Simulation summary

When a NiCrTe4(1 0 0) slab [P2/m] is calculated with r2SCAN+rVV10, the vacuum work function is 5.13 eV.
When Hf6C [P-31m] is calculated with PBEsol, the bulk modulus is 125 GPa.
When ZnBe4Te5 [I-4] is calculated with r2SCAN+rVV10, the formation enthalpy is -0.47 eV per atom.
When a Hf2TiSi2(2 0 1) slab [P4/mbm] is calculated with PBEsol, the surface energy per unit area is 2.22 J m-2.
When K2PbO2 [P-1] is calculated with HSE06, the calculated lowest direct bandgap is 2.73 eV and the bandgap calculated with spin–orbit coupling (SOC) is 2.72 eV.
We ran r²SCAN on TbAgAl2 [Cmcm] (remark: 4f levels left out) and found that its calculated E_g is 0.00 eV.
We ran r²SCAN on CrB-type YGe [Cmcm] and found that its average surface energy γ_avg of the Wulff particle is 1.037 J m-2, its dominant facet family's share of the equilibrium crystal shape (ECS) area is 64 %, its particle flatness (Wulff model) is 1.11, its degree of elongation of the equilibrium particle shape is 1.03, its ECS sphericity is 0.89 and its ΔE_f (5 nm particle) is -0.778 eV per atom.
When PtRu11O48 [C2] is calculated with r2SCAN+rVV10, the atomic volume is 14.4 A^3/atom.
We ran HSE06 on ordered Ga0.5Al0.5Sb [P-4m2] and found that its calculated E_g is 1.10 eV.
We ran r²SCAN on a MnGa4(4 1 1) slab [Im-3m] and found that its vacuum work function is 4.18 eV.
When Cd2GaPN4 [I-4] is calculated with HSE06, the calculated E_g is 2.41 eV.
We ran r2SCAN+rVV10 on Pb31OsSe32 [Fmm2] and found that its atomic volume is 28.6 A^3/atom.